Calculated properties

hexagonal CaAgAs (space group P-62m, hexagonal), negative charge carriers (e⁻)
functional: HSE06 with spin–orbit coupling
S (300 K, doping 1e+18 cm⁻³): -76 μV/K
S (300 K, doping 1e+19 cm⁻³): -68 μV/K
S (300 K, doping 1e+20 cm⁻³): -19 μV/K

titanite-type CaAlSiO4F, free holes
functional: HSE06 with spin–orbit coupling
S (300 K, doping 1e+18 cm⁻³): 659 μV/K
S (300 K, doping 1e+19 cm⁻³): 461 μV/K
S (300 K, doping 1e+20 cm⁻³): 269 μV/K
S (300 K, doping 1e+21 cm⁻³): 119 μV/K

hexagonal SmAuSn (space group P63mc, hexagonal), free holes
functional: r²SCAN with spin–orbit coupling
remark: The undoped crystal's own electrons and holes change the coefficient by 10 μV/K or more up to 10²⁰ per cm³ at 300 K, up to 10²⁰ at 600 K and up to 10²⁰ at 900 K, and the second set's often at heavier doping and lower temperature too. Those values, of which some even have their sign reversed, hang on the overlap, and on giving electrons and holes the same relaxation time. r2SCAN can close a real gap. In the DFT code and without spin-orbit coupling, HSE06 gives these bands no gap
S (300 K, doping 1e+18 cm⁻³): -20 μV/K
S (300 K, doping 1e+19 cm⁻³): -20 μV/K
S (300 K, doping 1e+20 cm⁻³): -11 μV/K
S (300 K, doping 1e+21 cm⁻³): 1 μV/K

monoclinic BiS2 (space group P21, monoclinic), negative charge carriers (e⁻)
functional: r²SCAN with spin–orbit coupling
remark: The undoped crystal's own electrons and holes change the coefficient by 10 μV/K or more up to 10¹⁹ per cm³ at 900 K, and the second set's often at heavier doping and lower temperature too. Those values hang on the gap, and on giving electrons and holes the same relaxation time. r2SCAN usually makes a gap too narrow. HSE06 gives these bands a gap of 0.96 eV
S (300 K, doping 1e+18 cm⁻³): -387 μV/K
S (300 K, doping 1e+19 cm⁻³): -201 μV/K
S (300 K, doping 1e+20 cm⁻³): -74 μV/K
S (300 K, doping 1e+21 cm⁻³): -37 μV/K

Ba2MgBiSb (space group Cmc21), electrons
functional: r²SCAN with spin–orbit coupling
remark: The undoped crystal's own electrons and holes change the coefficient by 10 μV/K or more up to 10¹⁸ per cm³ at 900 K, and the second set's often at heavier doping and lower temperature too. Those values hang on the gap, and on giving electrons and holes the same relaxation time. r2SCAN usually makes a gap too narrow. HSE06 gives these bands a gap of 0.82 eV
S (300 K, doping 1e+18 cm⁻³): -396 μV/K
S (300 K, doping 1e+19 cm⁻³): -206 μV/K
S (300 K, doping 1e+20 cm⁻³): -71 μV/K
S (300 K, doping 1e+21 cm⁻³): -29 μV/K

NaCl·2H2O (space group P21/c), electrons
functional: r²SCAN with spin–orbit coupling
S (300 K, doping 1e+18 cm⁻³): -399 μV/K
S (300 K, doping 1e+19 cm⁻³): -209 μV/K
S (300 K, doping 1e+20 cm⁻³): -66 μV/K

α-lithium amidoborane (LiBNH5), negative charge carriers (e⁻)
functional: r²SCAN with spin–orbit coupling
S (300 K, doping 1e+18 cm⁻³): -426 μV/K
S (300 K, doping 1e+19 cm⁻³): -234 μV/K
S (300 K, doping 1e+20 cm⁻³): -83 μV/K

orthorhombic La3BiO7 (space group Cmcm, orthorhombic), free holes
functional: HSE06 with spin–orbit coupling
S (300 K, doping 1e+18 cm⁻³): 612 μV/K
S (300 K, doping 1e+19 cm⁻³): 414 μV/K
S (300 K, doping 1e+20 cm⁻³): 225 μV/K
S (300 K, doping 1e+21 cm⁻³): 84 μV/K

double perovskite Ca2TiSiO6, negative charge carriers (e⁻)
functional: HSE06 with spin–orbit coupling
S (300 K, doping 1e+18 cm⁻³): -648 μV/K
S (300 K, doping 1e+19 cm⁻³): -450 μV/K
S (300 K, doping 1e+20 cm⁻³): -258 μV/K
S (300 K, doping 1e+21 cm⁻³): -104 μV/K

orthorhombic Ba2Sc2O5 (space group Pbam, orthorhombic), free holes
functional: HSE06 with spin–orbit coupling
S (300 K, doping 1e+18 cm⁻³): 724 μV/K
S (300 K, doping 1e+19 cm⁻³): 526 μV/K
S (300 K, doping 1e+20 cm⁻³): 328 μV/K
S (300 K, doping 1e+21 cm⁻³): 138 μV/K

orthorhombic Ba2MgSbAs (space group Cmc21, orthorhombic), free holes
functional: r²SCAN with spin–orbit coupling
remark: The undoped crystal's own electrons and holes change the coefficient by 10 μV/K or more up to 10¹⁸ per cm³ at 900 K, and the second set's often at heavier doping and lower temperature too. Those values hang on the gap, and on giving electrons and holes the same relaxation time. r2SCAN usually makes a gap too narrow. HSE06 gives these bands a gap of 1.24 eV
S (300 K, doping 1e+18 cm⁻³): 430 μV/K
S (300 K, doping 1e+19 cm⁻³): 245 μV/K
S (300 K, doping 1e+20 cm⁻³): 114 μV/K
S (300 K, doping 1e+21 cm⁻³): 32 μV/K

monoclinic Sc4Se5S (space group C2/m, monoclinic), negative charge carriers (e⁻)
functional: r²SCAN with spin–orbit coupling
remark: The undoped crystal's own electrons and holes change the coefficient by 10 μV/K or more up to 10²⁰ per cm³ at 300 K, up to 10²⁰ at 600 K and up to 10²⁰ at 900 K, and the second set's often at heavier doping and lower temperature too. Those values hang on the overlap, and on giving electrons and holes the same relaxation time. r2SCAN can close a real gap. HSE06 gives these bands a gap of 0.40 eV
S (300 K, doping 1e+18 cm⁻³): -32 μV/K
S (300 K, doping 1e+19 cm⁻³): -40 μV/K
S (300 K, doping 1e+20 cm⁻³): -69 μV/K
S (300 K, doping 1e+21 cm⁻³): -12 μV/K

ilmenite ZnSnO3, negative charge carriers (e⁻)
functional: HSE06 with spin–orbit coupling
S (300 K, doping 1e+18 cm⁻³): -311 μV/K
S (300 K, doping 1e+19 cm⁻³): -134 μV/K
S (300 K, doping 1e+20 cm⁻³): -35 μV/K

rhombohedral HgSbAs (space group R3m, rhombohedral), negative charge carriers (e⁻)
functional: r²SCAN with spin–orbit coupling
remark: The undoped crystal's own electrons and holes change the coefficient by 10 μV/K or more up to 10²¹ per cm³ at 300 K, up to 10²¹ at 600 K and up to 10²¹ at 900 K, and the second set's often at heavier doping and lower temperature too. Those values hang on the overlap, and on giving electrons and holes the same relaxation time. r2SCAN can close a real gap. HSE06 gives these bands no gap
S (300 K, doping 1e+18 cm⁻³): -19 μV/K
S (300 K, doping 1e+19 cm⁻³): -19 μV/K
S (300 K, doping 1e+20 cm⁻³): -20 μV/K
S (300 K, doping 1e+21 cm⁻³): -22 μV/K

monoclinic Ta2O5 (space group C2/m, monoclinic), negative charge carriers (e⁻)
functional: r²SCAN with spin–orbit coupling
S (300 K, doping 1e+18 cm⁻³): -459 μV/K
S (300 K, doping 1e+19 cm⁻³): -266 μV/K
S (300 K, doping 1e+20 cm⁻³): -112 μV/K
S (300 K, doping 1e+21 cm⁻³): -51 μV/K

trigonal Rb3Er(PO4)2 (space group P-3m1, trigonal), free holes
functional: r²SCAN with spin–orbit coupling
remark: The holes are so heavy that they may hop rather than move in bands, which the calculation assumes
S (300 K, doping 1e+18 cm⁻³): 794 μV/K
S (300 K, doping 1e+19 cm⁻³): 596 μV/K
S (300 K, doping 1e+20 cm⁻³): 398 μV/K
S (300 K, doping 1e+21 cm⁻³): 201 μV/K

monoclinic Y2ScIn3Se6 (space group C2/m, monoclinic), free holes
functional: r²SCAN with spin–orbit coupling
remark: The undoped crystal's own electrons and holes change the coefficient by 10 μV/K or more up to 10¹⁸ per cm³ at 900 K, and the second set's often at heavier doping and lower temperature too. Those values hang on the gap, and on giving electrons and holes the same relaxation time. r2SCAN usually makes a gap too narrow. HSE06 gives these bands a gap of 0.95 eV
S (300 K, doping 1e+18 cm⁻³): 318 μV/K
S (300 K, doping 1e+19 cm⁻³): 140 μV/K
S (300 K, doping 1e+20 cm⁻³): 39 μV/K

fergusonite YNbO4, negative charge carriers (e⁻)
functional: r²SCAN with spin–orbit coupling
S (300 K, doping 1e+18 cm⁻³): -667 μV/K
S (300 K, doping 1e+19 cm⁻³): -469 μV/K
S (300 K, doping 1e+20 cm⁻³): -276 μV/K
S (300 K, doping 1e+21 cm⁻³): -118 μV/K

tetragonal Zn2GeSiP4 (space group I-4, tetragonal), negative charge carriers (e⁻)
functional: r²SCAN with spin–orbit coupling
S (300 K, doping 1e+18 cm⁻³): -434 μV/K
S (300 K, doping 1e+19 cm⁻³): -244 μV/K
S (300 K, doping 1e+20 cm⁻³): -97 μV/K
S (300 K, doping 1e+21 cm⁻³): -46 μV/K

monoclinic BaTi2O5 (space group C2, monoclinic), free holes
functional: HSE06 with spin–orbit coupling
S (300 K, doping 1e+18 cm⁻³): 660 μV/K
S (300 K, doping 1e+19 cm⁻³): 461 μV/K
S (300 K, doping 1e+20 cm⁻³): 263 μV/K
S (300 K, doping 1e+21 cm⁻³): 71 μV/K

orthorhombic K2GeAs2 (space group Ibam, orthorhombic), negative charge carriers (e⁻)
functional: HSE06 with spin–orbit coupling
S (300 K, doping 1e+18 cm⁻³): -575 μV/K
S (300 K, doping 1e+19 cm⁻³): -378 μV/K
S (300 K, doping 1e+20 cm⁻³): -193 μV/K
S (300 K, doping 1e+21 cm⁻³): -71 μV/K

orthorhombic ZrRhP (space group Pnma, orthorhombic), free holes
functional: HSE06 with spin–orbit coupling
S (300 K, doping 1e+18 cm⁻³): 18 μV/K
S (300 K, doping 1e+19 cm⁻³): 23 μV/K
S (300 K, doping 1e+20 cm⁻³): 54 μV/K
S (300 K, doping 1e+21 cm⁻³): 54 μV/K

monoclinic WO3 (space group P21/c, monoclinic), negative charge carriers (e⁻)
functional: HSE06 with spin–orbit coupling
S (300 K, doping 1e+18 cm⁻³): -566 μV/K
S (300 K, doping 1e+19 cm⁻³): -369 μV/K
S (300 K, doping 1e+20 cm⁻³): -182 μV/K
S (300 K, doping 1e+21 cm⁻³): -35 μV/K

CaMg3O4 (space group Cmmm), holes
functional: r²SCAN with spin–orbit coupling
S (300 K, doping 1e+18 cm⁻³): 588 μV/K
S (300 K, doping 1e+19 cm⁻³): 391 μV/K
S (300 K, doping 1e+20 cm⁻³): 211 μV/K
S (300 K, doping 1e+21 cm⁻³): 106 μV/K

tetragonal HfGeO4 (space group I41/amd, tetragonal), free holes
functional: HSE06 with spin–orbit coupling
S (300 K, doping 1e+18 cm⁻³): 734 μV/K
S (300 K, doping 1e+19 cm⁻³): 536 μV/K
S (300 K, doping 1e+20 cm⁻³): 341 μV/K
S (300 K, doping 1e+21 cm⁻³): 160 μV/K

monoclinic Ag(C4H4N2)(NO2) (space group C2/c, monoclinic), free holes
functional: r²SCAN with spin–orbit coupling
S (300 K, doping 1e+18 cm⁻³): 648 μV/K
S (300 K, doping 1e+19 cm⁻³): 450 μV/K
S (300 K, doping 1e+20 cm⁻³): 255 μV/K
S (300 K, doping 1e+21 cm⁻³): 82 μV/K

orthorhombic InAsSe3 (space group Cmc21, orthorhombic), negative charge carriers (e⁻)
functional: r²SCAN with spin–orbit coupling
remark: The undoped crystal's own electrons and holes change the coefficient by 10 μV/K or more up to 10¹⁸ per cm³ at 900 K, and the second set's often at heavier doping and lower temperature too. Those values hang on the gap, and on giving electrons and holes the same relaxation time. r2SCAN usually makes a gap too narrow. HSE06 gives these bands a gap of 1.12 eV
S (300 K, doping 1e+18 cm⁻³): -344 μV/K
S (300 K, doping 1e+19 cm⁻³): -179 μV/K
S (300 K, doping 1e+20 cm⁻³): -101 μV/K
S (300 K, doping 1e+21 cm⁻³): -46 μV/K

trigonal MgZn4O5 (space group P3m1, trigonal), negative charge carriers (e⁻)
functional: r²SCAN with spin–orbit coupling
S (300 K, doping 1e+18 cm⁻³): -326 μV/K
S (300 K, doping 1e+19 cm⁻³): -146 μV/K
S (300 K, doping 1e+20 cm⁻³): -28 μV/K

rhombohedral Mg3In2S6 (space group R3, rhombohedral), negative charge carriers (e⁻)
functional: r²SCAN with spin–orbit coupling
S (300 K, doping 1e+18 cm⁻³): -335 μV/K
S (300 K, doping 1e+19 cm⁻³): -154 μV/K
S (300 K, doping 1e+20 cm⁻³): -43 μV/K

monoclinic GeOSe (space group P21/c, monoclinic), negative charge carriers (e⁻)
functional: r²SCAN with spin–orbit coupling
S (300 K, doping 1e+18 cm⁻³): -409 μV/K
S (300 K, doping 1e+19 cm⁻³): -223 μV/K
S (300 K, doping 1e+20 cm⁻³): -89 μV/K
S (300 K, doping 1e+21 cm⁻³): -22 μV/K

bodieite (Bi2(SO4)(TeO3)2), negative charge carriers (e⁻)
functional: HSE06 with spin–orbit coupling
S (300 K, doping 1e+18 cm⁻³): -662 μV/K
S (300 K, doping 1e+19 cm⁻³): -464 μV/K
S (300 K, doping 1e+20 cm⁻³): -270 μV/K
S (300 K, doping 1e+21 cm⁻³): -102 μV/K

tetragonal LaBiO2Te (space group I4mm, tetragonal), free holes
functional: HSE06 with spin–orbit coupling
S (300 K, doping 1e+18 cm⁻³): 670 μV/K
S (300 K, doping 1e+19 cm⁻³): 471 μV/K
S (300 K, doping 1e+20 cm⁻³): 274 μV/K
S (300 K, doping 1e+21 cm⁻³): 91 μV/K